DFT results

crystal, space group, theory, remark, result
Sr2CaPbO, P4/mmm, r²SCAN+rVV10, with spin-orbit coupling, energy above competing phases 34 meV/atom
AuGaZrO4, C2/c, r²SCAN, -, energy above competing phases 89 meV/atom
Zr₃Be₃Si₂B, P-62m, r²SCAN, -, energy above competing phases 16 meV/atom; states at Fermi level 0.23 per eV per atom
Mg₄SnB₂, C2/m, r²SCAN, -, energy above competing phases 58 meV/atom; states at Fermi level 0.27 per eV per atom
Y₂TaTe₅, P-1, r²SCAN+rVV10, -, energy above competing phases 44 meV/atom; states at Fermi level 0.20 per eV per atom
YNiTiS₅, P3, r²SCAN+rVV10, -, energy above competing phases 72 meV/atom; states at Fermi level 0.13 per eV per atom
Mn₂Ti₃N₅, P4/mmm, r²SCAN, -, energy above competing phases 5 meV/atom; states at Fermi level 0.39 per eV per atom
Sr₂Co₂ScN₃, P2/m, r²SCAN, -, energy above competing phases 95 meV/atom
GaCrGeS₅, P1, r²SCAN+rVV10, -, energy above competing phases 17 meV/atom
NbV₂As₃, P-6m2, r²SCAN, -, energy above competing phases 8 meV/atom; states at Fermi level 0.32 per eV per atom
Mg₅O₃, P-3m1, r²SCAN, -, energy above competing phases 25 meV/atom
Pt₃HgCd₂, Cmcm, r²SCAN, with spin-orbit coupling, energy above competing phases 31 meV/atom
Nb₅B₃, P2/m, r²SCAN, -, energy above competing phases 26 meV/atom; states at Fermi level 0.33 per eV per atom
MgZnBeO₃, Cmc2₁, r²SCAN, -, energy above competing phases 63 meV/atom
BaAl2O3(TeO3), P-1, r²SCAN, -, energy above competing phases 75 meV/atom; cohesive energy 5.48 eV/atom
ZnPdGa2Te5, P3m1, r²SCAN+rVV10, -, energy above competing phases 46 meV/atom; states at Fermi level 0.20 per eV per atom
Ta₁₁Au₂C₉, R3m, r²SCAN, -, energy above competing phases 14 meV/atom; states at Fermi level 0.32 per eV per atom
V₃W₅Cu₂, Pbcm, r²SCAN, -, energy above competing phases 23 meV/atom; cohesive energy 6.22 eV/atom; states at Fermi level 0.45 per eV per atom
BaSiBi₂, P2₁, r²SCAN, -, energy above competing phases 63 meV/atom
MoCoPd₃P₅, P2₁, r²SCAN+rVV10, -, energy above competing phases 88 meV/atom; states at Fermi level 0.33 per eV per atom
W3CrPt8, Pmmm, r²SCAN, -, energy above competing phases 12 meV/atom; states at Fermi level 0.57 per eV per atom
Na₄Mg₄Pb₃, C2/m, r²SCAN, -, energy above competing phases 26 meV/atom; states at Fermi level 0.05 per eV per atom
ZnSnWSe₅, P1, r²SCAN+rVV10, -, energy above competing phases 38 meV/atom; states at Fermi level 0.07 per eV per atom
Y₂ZnNiSe₅, Cm, r²SCAN+rVV10, -, energy above competing phases 61 meV/atom; states at Fermi level 0.04 per eV per atom
ZrTaN₃, Ibca, r²SCAN, -, energy above competing phases -20 meV/atom
Ag₂TiNbS₄, P3, r²SCAN+rVV10, -, energy above competing phases 11 meV/atom; states at Fermi level 0.17 per eV per atom
AuTaSbS5, P-1, r²SCAN+rVV10, -, energy above competing phases 60 meV/atom
PdSc₂O₄, Immm, r²SCAN, -, energy above competing phases 218 meV/atom; cohesive energy 6.06 eV/atom
Be₁₅Al₄O₂₁, P31m, HSE06, -, energy above competing phases 50 meV/atom
HfZr₄C₄, P-1, r²SCAN, -, energy above competing phases -1 meV/atom
MnZn₂As₂, P-3m1, r²SCAN, -, energy above competing phases 39 meV/atom; states at Fermi level 0.02 per eV per atom
Y₂BiNiO₆, P1, r²SCAN+U+rVV10, -, energy above competing phases 56 meV/atom